At the r²SCAN+rVV10 level, HfTi2Te4 (space group C2/m) shows a states at the Fermi level per eV per atom of its element (Hf 5d) of 0.57, a states at the Fermi level per eV per atom of its element (Ti 3d) of 0.91, a states at the Fermi level per eV per atom of its element (Te 5s) of 0.006 and a states at the Fermi level per eV per atom of its element (Te 5p) of 0.061.
According to r²SCAN+rVV10, La4Sb2O (space group I4/mmm) has a states at the Fermi level per eV per atom of its element (La 5d) of 1.08, a states at the Fermi level per eV per atom of its element (La 4f) of 0.12, a states at the Fermi level per eV per atom of its element (Sb 5s) of 0.005, a states at the Fermi level per eV per atom of its element (Sb 5p) of 0.070 and a states at the Fermi level per eV per atom of its element (O 2p) of 0.031.
According to r2SCAN, Au12Zn3In (space group P4/mmm) has a states at the Fermi level per eV per atom of its element (Au 5d) of 0.090, a states at the Fermi level per eV per atom of its element (Zn 3d) of 0.003, a states at the Fermi level per eV per atom of its element (In 5s) of 0.12 and a states at the Fermi level per eV per atom of its element (In 5p) of 0.47.
At the r2SCAN level, CaPd3Sb2 (space group C2/m) shows a states at the Fermi level per eV per atom of its element (Ca 3d) of 0.25, a states at the Fermi level per eV per atom of its element (Pd 4d) of 0.29, a states at the Fermi level per eV per atom of its element (Sb 5s) of 0.046 and a states at the Fermi level per eV per atom of its element (Sb 5p) of 0.49.
According to r2SCAN, LaY4Au5 (space group P4/mmm) has a states at the Fermi level per eV per atom of its element (La 5d) of 1.11, a states at the Fermi level per eV per atom of its element (La 4f) of 0.12, a states at the Fermi level per eV per atom of its element (Y 4d) of 0.62 and a states at the Fermi level per eV per atom of its element (Au 5d) of 0.078.
At the r2SCAN level, ZrZnIn2 (space group P4/mmm) shows a states at the Fermi level per eV per atom of its element (Zr 4d) of 0.59, a states at the Fermi level per eV per atom of its element (Zn 3d) of 0.007, a states at the Fermi level per eV per atom of its element (In 5s) of 0.017 and a states at the Fermi level per eV per atom of its element (In 5p) of 0.13.
According to r²SCAN+U, BaAcMnO4 (space group I4mm) has a states at the Fermi level per eV per atom of its element (Ba 5d) of 0.013, a states at the Fermi level per eV per atom of its element (Mn 3d) of 0.37, a states at the Fermi level per eV per atom of its element (Ac 6d) of 0.014, a states at the Fermi level per eV per atom of its element (Ac 5f) of 0.005 and a states at the Fermi level per eV per atom of its element (O 2p) of 0.11.
According to r2SCAN, BaPd4Sn2 (space group I4/mcm) has a states at the Fermi level per eV per atom of its element (Ba 5d) of 0.42, a states at the Fermi level per eV per atom of its element (Pd 4d) of 0.23, a states at the Fermi level per eV per atom of its element (Sn 5s) of 0.062 and a states at the Fermi level per eV per atom of its element (Sn 5p) of 0.56.
According to r2SCAN, YPt3Al9 (space group R32) has a states at the Fermi level per eV per atom of its element (Y 4d) of 0.33, a states at the Fermi level per eV per atom of its element (Pt 5d) of 0.069 and a states at the Fermi level per eV per atom of its element (Al 3p) of 0.11.
At the r2SCAN level, La2PdN (space group Cmcm) shows a states at the Fermi level per eV per atom of its element (La 5d) of 0.64, a states at the Fermi level per eV per atom of its element (La 4f) of 0.068, a states at the Fermi level per eV per atom of its element (Pd 4d) of 0.12 and a states at the Fermi level per eV per atom of its element (N 2p) of 0.069.
According to r2SCAN, BaPt3In4 (space group P4/mmm) has a states at the Fermi level per eV per atom of its element (Ba 5d) of 0.55, a states at the Fermi level per eV per atom of its element (Pt 5d) of 0.29, a states at the Fermi level per eV per atom of its element (In 5s) of 0.079 and a states at the Fermi level per eV per atom of its element (In 5p) of 0.42.
According to r2SCAN, Ca5La (space group P-6m2) has a states at the Fermi level per eV per atom of its element (Ca 3d) of 0.31, a states at the Fermi level per eV per atom of its element (La 5d) of 0.45 and a states at the Fermi level per eV per atom of its element (La 4f) of 0.042.